Calculated properties

compound & symmetry & system & method & remark & result \\
\hline
Ba2LaFeO6 & Fm-3m & K substituting for Ba (KBa), 1 in 8 & PBEsol+DMFT & not the ground state & max. long-lived d moment (PM state) 2.895 μ_B; max. instantaneous d moment 3.158 μ_B \\
FeGaAl & I4mm & - & PBEsol+DMFT & - & max. long-lived d moment (PM state) 0.196 μ_B; max. instantaneous d moment 1.628 μ_B \\
rock-salt chromium mononitride(001) surface & Fm-3m & 6.1 Å film & PBEsol+DMFT & not the ground state & max. long-lived d moment (PM state) 2.104 μ_B; max. instantaneous d moment 2.648 μ_B \\
Ru3PtAl4(11-20) surface & R-3m & 6.3 Å film & PBEsol+DMFT & - & max. long-lived d moment (PM state) 0.192 μ_B; max. instantaneous d moment 1.435 μ_B; ratio of the quasiparticle effective mass to the band mass 1.187 \\
manganese(II) selenide & R-3m & S substituting for Se (SSe) (site 1 of 2), 1 in 12 & PBEsol+DMFT & not the ground state & max. long-lived d moment (PM state) 4.212 μ_B; max. instantaneous d moment 4.282 μ_B \\
Pd2Al & - & (001)-oriented slab, about 15 Å thick & PBEsol+DMFT & - & max. long-lived d moment (PM state) 0.019 μ_B; max. instantaneous d moment 0.632 μ_B; ratio of the quasiparticle effective mass to the band mass 1.005 \\
3C-gallium(III) phosphide & - & Ru substituting for Ga (RuGa), 1 in 27 & PBEsol+DMFT & - & max. long-lived d moment (PM state) 0.207 μ_B; max. instantaneous d moment 1.411 μ_B \\
Mn5Te4 & I4/m & - & PBEsol+DMFT & - & max. long-lived d moment (PM state) 2.258 μ_B; max. instantaneous d moment 2.854 μ_B \\
α-Sr2VO4 & I4/mmm & Al substituting for vanadium (Al_V), 1 in 5 & PBEsol+DMFT & - & max. long-lived d moment (PM state) 0.563 μ_B; max. instantaneous d moment 1.520 μ_B \\
TiCuAl & Imma & Ga substituting for Al (GaAl), 1 in 12 & PBEsol+DMFT & - & max. long-lived d moment (PM state) 0.540 μ_B; max. instantaneous d moment 1.723 μ_B \\
Mg3Nb2O8 & C2/m & Cl substituting for O (next to 1 Nb), 1 in 16 & PBEsol+DMFT & - & max. long-lived d moment (PM state) 0.719 μ_B; max. instantaneous d moment 1.504 μ_B \\
NiAu2Sb6 & P-31m & - & PBEsol+DMFT & - & max. long-lived d moment (PM state) 0.047 μ_B; max. instantaneous d moment 0.968 μ_B; ratio of the quasiparticle effective mass to the band mass 1.055 \\